DFT results

| Formula | Symmetry | Case | Functional | Remark | Average electronic part of the relative permittivity | n_avg (long-wavelength limit, mean over directions) |
|---|---|---|---|---|---|---|
| Sc3InN4 | Pm-3m | +2% biaxial strain in the (001) plane, other dimensions held | PBEsol | doubtful | 12.66 | 3.558 |